First-principles data

* Co diffusion along the coincidence interface of Cu(111) with two sheets of graphene, graphene strained by -1.5% and -1.5% to fit a 12:13 surface-cell match at 16.1° rotation: rev-vdW-DF2 (remark: the same calculation in r2SCAN missed its lab check; an idealized interface) migration barrier of the pair of substitutional Co and a vacancy on Cu sites (along [-101]) 0.93 eV, migration barrier of the pair of substitutional Co and a vacancy on Cu sites (along [1-21]) 0.93 eV, migration barrier of the Co interstitial or interstitialcy (along [-101]) 0.53 eV, migration barrier of the Co interstitial or interstitialcy (along [1-21]) 0.53 eV